TaNO (C2/m, no. 12), under biaxial strain of -2.4% in the (001) plane / r2SCAN meta-GGA / longest Ta–X distance (X = first-shell neighbor): 2.273 Å / strain perpendicular to the (001) plane: 1.582 %
TaSi2 (Fddd, no. 70) / r2SCAN meta-GGA / longest Ta–X distance (X = first-shell neighbor): 3.252 Å
TaSi (Pnma, no. 62) / r2SCAN meta-GGA / longest Ta–X distance (X = first-shell neighbor): 2.687 Å
TaPd5 (Cmmm, no. 65), under biaxial strain of +2.4% in the (010) plane / r2SCAN meta-GGA / longest Ta–X distance (X = first-shell neighbor): 2.865 Å / strain perpendicular to the (010) plane: -2.846 %
Ti3TaNb2W3Al3 (Imm2, no. 44), under biaxial strain of +2% in the (001) plane / r2SCAN meta-GGA / longest Ta–X distance (X = first-shell neighbor): 2.788 Å / strain perpendicular to the (001) plane: -2.451 %
Nb2Ta (C2/m, no. 12), +0.5% [100] uniaxial strain / r2SCAN meta-GGA / longest Ta–X distance (X = first-shell neighbor): 2.879 Å
TaWSe3S (Pm, no. 6), under biaxial strain of +0.75% in the (001) plane / r²SCAN+D3(BJ) / longest Ta–X distance (X = first-shell neighbor): 2.580 Å / strain perpendicular to the (001) plane: -0.248 %
TaW5 (Cmmm, no. 65), -1.2% [001] uniaxial strain / r2SCAN meta-GGA / longest Ta–X distance (X = first-shell neighbor): 2.782 Å / average lateral strain: 0.379 %
TaW2Mo (Immm), at 4 GPa / r2SCAN meta-GGA / longest Ta–X distance (X = first-shell neighbor): 2.790 Å / ΔV/V0: -1.374 %
TaPt2 (Immm), at 12 GPa / r2SCAN meta-GGA / longest Ta–X distance (X = first-shell neighbor): 2.825 Å / ΔV/V0: -3.912 %
TaPt5 (Cmmm, no. 65), at 4 gigapascals / r2SCAN meta-GGA / longest Ta–X distance (X = first-shell neighbor): 2.794 Å / ΔV/V0: -1.427 %
HfTaNbC3 (Imm2) / r2SCAN meta-GGA / longest Ta–X distance (X = first-shell neighbor): 2.262 Å
V2TaSn (Cmcm, no. 63) / r2SCAN meta-GGA / longest Ta–X distance (X = first-shell neighbor): 3.344 Å
TaNbGe (Fmmm) / r2SCAN meta-GGA / longest Ta–X distance (X = first-shell neighbor): 3.306 Å
Zr6Ta3Ir2Rh (Cmmm), +0.75% biaxial strain in the (100) plane / DFT (PBEsol) / longest Ta–X distance (X = first-shell neighbor): 3.435 Å / strain perpendicular to the (100) plane: -0.743 %
Ta2O5 (C2/m, no. 12), under biaxial strain of -2% in the (100) plane / r2SCAN meta-GGA / longest Ta–X distance (X = first-shell neighbor): 2.102 Å / strain perpendicular to the (100) plane: 1.076 %
Ti2TaMo3 (Cmmm), +2% uniaxial strain along [100] / r2SCAN meta-GGA / longest Ta–X distance (X = first-shell neighbor): 2.805 Å / average lateral strain: -0.891 %
Li3TaO4 (C2/m, no. 12), under biaxial strain of -1% in the (001) plane / DFT (PBEsol) / longest Ta–X distance (X = first-shell neighbor): 2.018 Å / strain perpendicular to the (001) plane: 0.498 %
HfTaNbC2 (Imm2, no. 44) / r2SCAN meta-GGA / longest Ta–X distance (X = first-shell neighbor): 2.184 Å
TaIr5 (Cmmm, no. 65), under biaxial strain of +1.5% in the (001) plane / r2SCAN meta-GGA / longest Ta–X distance (X = first-shell neighbor): 2.771 Å / strain perpendicular to the (001) plane: -1.234 %
Ta4Au (Fmmm) / r2SCAN meta-GGA / longest Ta–X distance (X = first-shell neighbor): 3.432 Å